Simulation summary

crystal & space group & system & theory & remark & result & expt. \\
\hline
GaGeSb & R-3m & - & PBEsol & - & ΔE$_f$ 0.00 eV atom⁻¹ & - \\
TaNi6In & P4/mmm & - & BEEF-vdW & doubtful: the average over energy may be far from the value at the Fermi level itself, and can even change the other way & density of states within about 0.4 eV of the Fermi energy 0.412 states/eV per atom & - \\
KF(1 1 0) surface & Pm$\bar{3}$m, cubic & d$_{slab}$ = 9.0 Å & HLE17 & - & ionization potential 7.08 eV & KF (Fm-3m): ionisation energy 10.44 eV (photoelectric threshold) \\
Ga6N4PAs & P3m1 & Sn substituting for Ga (site 5 of 6), 1 in 18 & MACE-MPA-0 (machine-learned potential) & - & ΔE$_{sub}$ 1.63 eV & - \\